Au7Ca3Pd2 [C2/m, monoclinic], substitutional Na on the Ca site (20-fold site), 1 of 9 replaced; PET-OMAD-S (machine-learned potential); ΔE_sub 1.61 eV
Ni8Zr [I4/mmm, tetragonal]; SevenNet-0 (machine-learned potential); Voigt–Reuss–Hill shear modulus 61.59 GPa; E_VRH 165.4 GPa; stiffness matrix element C11 262.6 GPa; stiffness matrix element C12 102.8 GPa; stiffness matrix element C13 149.5 GPa; stiffness matrix element C33 258.3 GPa
Ni2Si2TiW [P21/m, monoclinic], (010) surface plane, 9.0 Å thick layer; DFT-PBEsol; work function Φ 4.72 eV
Sn2Si5C [Cm]; DFT (LDA) (remark: doubtful: it includes the strain energy of another functional's geometry); E_form 0.24 eV atom⁻¹
CsCl-type InPd, substitutional Sn on the Pd site, 1 of 16 replaced; DFT-PBEsol; ΔE_sub 2.31 eV
As4GaIn5Sb2 [Pmm2, orthorhombic], substitutional Sn on the In site (site 1 of 5), 1 of 10 replaced; PET-OMat-S (machine-learned potential); ΔE_sub 0.48 eV
MgHfZn [P4/nmm]; DFT-PBEsol; E_form -0.10 eV atom⁻¹
AgPt2Zr [I4/mmm, tetragonal], substitutional Ga on the Pt site, 1 of 16 replaced; r2SCAN+SOC (remark: doubtful: it includes the strain energy of another functional's geometry); ΔE_sub 1.14 eV
AgGa6Sn [P4/mmm, tetragonal], neutral Ga antisite on the Ag site, relative to the pure elements, supercell of 32 atoms; r2SCAN+rVV10 (remark: doubtful); formation energy -0.14 eV
CuAl2AsSe2 [I-4m2]; PBEsol+D3(BJ); orientationally averaged effective hole mass (harmonic average) 0.348 mₑ
CdF6Rh [R-3, rhombohedral], neutral Rh monovacancy, relative to the pure elements, supercell of 32 atoms; DFT (r2SCAN); formation energy 11.52 eV
BaAuIn2Si [I4mm], (100) surface, 9.2 Å film; DFT (r2SCAN); average nearest-neighbour interatomic distance 2.805 Å; film thickness (nucleus to nucleus) 7.418 Å; smallest interatomic separation 2.448 Å
Lu5Ni2Ru4Y [I4/mmm, tetragonal]; DFT-PBEsol; density of states within about 0.4 eV of the Fermi energy 0.550 states/eV per atom; Voigt–Reuss–Hill shear modulus 56.86 GPa; E_VRH 148.1 GPa; maximum zone-centre vibrational frequency of the computational cell 200.4 cm⁻¹; excess enthalpy over a mechanical mixture of P4/mmm Y3Ru2Ni and P4/mmm Lu3Ru2Ni 3.656 meV/atom; polycrystalline Poisson's ratio ν (Hill average) 0.303
NiSbTe [P213, cubic], (001) surface plane, 9.4 Å thick layer; DFT (r2SCAN); calculated energy gap 0.00 eV
Al3InN6Sc2 [Pmm2, orthorhombic], substitutional Hg on the Al site (site 3 of 3), 1 of 12 replaced; OFR2 (remark: doubtful); calculated largest spacing between adjacent energy levels near the Fermi level 0.458 eV
Ag6Cu [R-3m, rhombohedral], (11-20) surface plane, 7.1 Å thick layer; DFT (r2SCAN); surface energy 1.09 J/m^2